Crystal & Space group & System & Method & Remark & Result & lab value \\
\hline
YZnAl & P6$_3$/mmc, #194 & -1.2% biaxial strain in the (0001) plane & SevenNet-0 (machine-learned potential) & - & strain-induced change in total energy 2.227 meV/atom; mean in-plane stress σ$_∥$ (positive = tensile) -1.422 GPa & - \\
BaSrCa$_2$Zn$_4$Si$_4$ & C2/m, #12 & - & BEEF-vdW & doubtful: it includes the strain energy of another functional's geometry & ΔH$_f$ -0.42 eV per atom & - \\
Li$_3$TaNb$_2$Co$_3$Al$_3$ & P1, #1 & - & hybrid DFT (HSE06) & doubtful: it includes the strain energy of another functional's geometry & E$_{rel}$ (reference: Imm2 ordering, 100% unlike pairs) 167.9 meV/atom & - \\
PbCrS$_2$ & P4/nmm, #129 & - & mBEEF & - & electronic density of states near the Fermi level (within about 0.2 eV) 0.219 states/eV per atom; spin polarisation of the electronic states near the Fermi level 6.10 %; highest spin moment of any atom 3.567 μB & - \\
TiFePd2 & I4/mmm & - & EAM (force field) & - & Hill-averaged shear modulus G$_H$ 42.00 GPa; Hill-averaged Young's modulus 115.5 GPa; C$_{11}$ 177.3 GPa; C$_{12}$ 143.8 GPa; C$_{13}$ 138.6 GPa; C$_{33}$ 187.0 GPa & - \\
ScPtCo$_2$ & P4/mmm, #123 & spins up-down-up-down & hybrid DFT (HSE06) & - & magnetization M 0.00 μ_B/atom & - \\
In$_3$GaP$_3$Sb & Cm, #8 & +1.5% uniaxial strain along [010] & DFT (r2SCAN) & - & atomic volume 26.6 Å³ per atom & - \\
BeCuSn$_2$As$_4$ & I-4, #82 & - & PET-MAD-S 1.6 (machine-learned potential) & - & lowest ω$_{opt}$(Γ) (< 0 if imaginary) 77.10 cm-1 & - \\
MgZn3SeSTe2 & Cm & - & MACE-MPA-0 (machine-learned potential) & - & Hill-averaged shear modulus G$_H$ 20.26 GPa; Hill-averaged Young's modulus 53.15 GPa; Voigt-Reuss-Hill Poisson ratio ν$_{VRH}$ 0.312; longitudinal wave velocity of the polycrystalline aggregate 4.023 km/s; speed of sound (shear waves, polycrystal) 2.104 km/s; Debye temperature from elastic constants 234.7 K & - \\
CaGa$_2$Bi$_2$ & P6$_3$/mmc, #194 & - & DFT (PBEsol) & - & lowest ω$_{opt}$(Γ) (< 0 if imaginary) 27.37 cm-1 & - \\
MnPd$_8$ & I4/mmm, #139 & -1.5% biaxial strain in the (110) plane & DFT (PBEsol) & - & electronic density of states near the Fermi level (within about 0.2 eV) 1.387 states/eV per atom; spin polarisation of the electronic states near the Fermi level 14.17 %; highest spin moment of any atom 3.844 μB; strain-induced change in total energy 3.543 meV/atom; mean in-plane stress σ$_∥$ (positive = tensile) -2.765 GPa & - \\
Ca$_2$CoPt$_3$ & C2/m, #12 & - & PET-OMat-S (machine-learned potential) & - & bulk modulus B$_0$ 114 GPa & - \\
ZnCoSe$_2$ & P-4m2, #115 & - & PBEsol+DMFT & - & max. long-lived d moment (PM state) 2.831 μB; maximum instantaneous local moment of a d shell 2.869 μB & - \\
Cs2I6KV & No. 225 & - & PBEsol+SOC & - & highest spin moment of any atom 1.961 μB; maximum absolute local orbital moment 0.124 μB & - \\
C$_{10}$H$_{12}$N$_2$O$_8$S$_2$ & P-1, #2 & at 1 GPa & DFT-LDA & - & computed direct gap E$_g$,dir 3.311 eV & - \\
CuAuSn & I4/mmm, #139 & - & MS1 & - & electronic density of states near the Fermi level (within about 0.2 eV) 0.287 states/eV per atom & - \\
SrLaRu$_2$Ge$_2$ & P4mm, #99 & - & v2-sregTM & - & computed VBM–CBM gap 0.00 eV & - \\
Ca$_5$Au$_4$In & P4/mmm, #123 & - & SevenNet-0 (machine-learned potential) & without LO-TO splitting & highest-frequency Γ mode without LO–TO splitting 166 cm-1 & - \\
Ba2La2O5 & P21/c & +1.5% biaxial strain in the (001) plane & GW (G0W0@PBEsol) & - & computed VBM–CBM gap 5.46 eV & - \\
MgHgTe$_2$ & Pmn2$_1$, #31 & -0.75% uniaxial strain along [010] & vdW-DF2 & - & conduction-band effective mass 0.06 m_e & - \\
YRh$_3$B$_2$ & P6/mmm, #191 & - & r²SCAN+rVV10 & - & electronic density of states near the Fermi level (within about 0.2 eV) 0.387 states/eV per atom & - \\
Hg2Zn5S7 & R3m & - & DFT (r2SCAN) & - & C$_{13}$ 47.07 GPa; C$_{33}$ 140.1 GPa; C$_{44}$ 21.84 GPa; Voigt-Reuss-Hill Poisson ratio ν$_{VRH}$ 0.333; longitudinal wave velocity of the polycrystalline aggregate 4.463 km/s; speed of sound (shear waves, polycrystal) 2.231 km/s & - \\
Pb5HgS6 & C2/m & -0.8% biaxial strain in the (001) plane & hybrid DFT (HSE06) & doubtful & directionally averaged hole effective mass (harmonic mean) 0.243 m_e & - \\
Pb$_3$SeTe$_2$ & Cmmm, #65 & - & DFT (r2SCAN) & - & largest Pb–ligand distance in the first coordination shell 3.857 Å & - \\
CsKCa$_2$P$_2$ & P4mm, #99 & - & HSE06+BSE & - & median ħω of optical transitions 3.802 eV & - \\
CeNiAl & P-62m, #189 & - & r²SCAN+rVV10 & doubtful: the average over energy may be far from the value at the Fermi level itself, and can even change the other way & electronic density of states near the Fermi level (within about 0.2 eV) 0.818 states/eV per atom & - \\
Y$_2$Ni$_2$Sn & Immm, #71 & - & MACE-MPA-0 (machine-learned potential) & - & ΔH$_f$ -0.60 eV per atom & - \\
MnAgGa$_2$Te$_4$ & I-42m, #121 & - & hybrid DFT (HSE06) & - & magnetization M 0.57 μ_B/atom & - \\
Ba$_2$AgB$_2$S$_6$ & C2/m, #12 & - & DFT (r2SCAN) & - & ΔH$_f$ -1.21 eV per atom & - \\
AgInTe$_2$ (silver indium telluride) & I-42d, #122 & - & DFT (r2SCAN) & - & density ρ 5.818 g cm⁻³; mean nearest-neighbour (NN) spacing 2.803 Å; lattice parameter a 6.519 Å; lattice constant c 12.84 Å; ⟨d⟩ from the Ag site to its 4 NNs 2.797 Å & density 6.12 g/cm³ (chalcopyrite, X-ray), a = 6.43, c = 12.59 Å (chalcopyrite) \\
Rh2Pt4In7Sn & Pm & +0.8% uniaxial strain along [100] & DFT (PBEsol) & - & electronic density of states near the Fermi level (within about 0.4 eV) 0.501 states/eV per atom; strain-induced change in total energy 0.069 meV/atom; σ$_{uniaxial}$ (tensile > 0) 0.214 GPa & - \\
NbCo5 & Cmmm & spins alternating (100) planes & MS-PBEl & - & magnetization M 0.00 μ_B/atom & - \\